Ti₂WAl₂ intermetallic (C2/m, #12) / EAM (force field) (remark: doubtful: it relaxed to a cell whose proportions differ from the given one's by over 8%) / shear modulus (VRH average) 32.83 GPa / E_Hill 87.59 GPa / polycrystalline Poisson's ratio ν (Hill average) 0.334 / aggregate compressional wave velocity V_P 4.587 km/s / transverse elastic wave velocity in the polycrystal 2.289 km/s / elastic-constant Debye temperature T_D 293.5 K